* cubic HgTe (1 1 0) surface [F-43m], 11.6-Å-thick slab: DFT (PBEsol) surface formation energy 0.2 J m-2
* rhombohedral ordered Ge₀.₅Si₂.₅N₄ [R-3m], antimony dopant on a silicon site (Sb_Si) (4-fold site), site fraction 1/20: DFT (PBE) calculated maximum bandgap in the neighbourhood of the Fermi energy 1.923 eV, calculated occupied-unoccupied gap 0.000 eV
* Cu3Pt [Pm-3m], (111) surface, 4.2 Å film: MEAM (force field) surface formation energy 1.4 J m-2
* tetragonal C₂TaV (1 1 0) surface [P4/mmm], 6.5-Å-thick slab: r2SCAN meta-GGA electronic DOS in a window of about ±0.2 eV centered on the Fermi energy 0.628 states/eV per atom
* tetragonal GeIrPd [P4/nmm], neutral palladium-site vacancy (V_Pd), 24-atom host supercell: DFT (PBE) (remark: doubtful: the average over energy may be far from the value at the Fermi level itself, and can even change the other way) electronic DOS in a window of about ±0.4 eV centered on the Fermi energy 0.665 states/eV per atom
* tetragonal ordered Zr₀.₅Hf₀.₅N (1 1 0) surface [P4/mmm], 6.8-Å-thick slab: DFT (PBE) E_vac − EF 2.3 eV
* lonsdaleite Ge (11-20) surface, film thickness: 4.1 Å, termination: H: SCAN ionisation energy 5.6 eV
* trigonal Al₂C₂Hf₃W [P3m1], phosphorus dopant on a carbon site (P_C) (next to 3 Hf and 3 W), site fraction 1/8: r²SCAN+rVV10 (remark: doubtful: it includes the strain energy of another functional's geometry) substitution energy E_sub 1.0 eV
* SnMoS2Se2 [Cm]: PBE+D3(BJ) lattice constant a 11.84 Å, length of lattice vector b 3.331 Å, cell length c 6.509 Å, calculated density 5.768 g/cm³, average distance from each atom to its closest neighbor 2.495 Å, cell angle beta (conventional cell) 101.7 degrees
* monoclinic ordered Mg₀.₅Zn₀.₅Cl₂ [P2/m], neutral chlorine-site vacancy (V_Cl) (next to 1 Mg and 2 Zn), 24-atom host supercell: PBE+D4 total magnetization of the cell 1 Bohr magnetons, highest spin magnetic moment among all atomic sites 0.648 Bohr magnetons
* orthorhombic tridymite (O₂Si) [C222₁], (1 1 0) surface, 13.1-Å-thick slab: DFT (PBEsol) ionisation energy 6.5 eV; vs measured: O2Si (amorphous): ionisation energy = 9.4 eV
* monoclinic HfO₂ (0 1 0) surface, 5.2-Å-thick slab: optB88-vdW electron affinity χ 1.8 eV; vs measured: HfO2 (phase not stated): electron affinity = 2.5 eV
* perovskite CaMnO₃ (1 0 0) surface [Pnma], 10.6-Å-thick slab: DFT (PBEsol) (remark: not the ground state) electron affinity χ 5.1 eV
* monoclinic In₃O₆Y [Pc]: r2SCAN meta-GGA calculated density 6.899 g/cm³, average distance from each atom to its closest neighbor 2.154 Å, lattice constant a 5.559 Å, length of lattice vector b 5.700 Å, cell length c 9.768 Å, cell angle beta (conventional cell) 124.6 degrees
* trigonal Al₂CNTi₄ (10-10) surface [P-3m1], 7.8-Å-thick slab: DFT (PBEsol) surface formation energy 2.8 J m-2
* tetragonal ordered AgBr₀.₅Cl₀.₅ [P-4m2]: HSE06+D3(BJ) (remark: doubtful: it includes the strain energy of another functional's geometry) energy relative to the composition-weighted average of AgBr and AgCl in their F-43m forms 1.178 meV per atom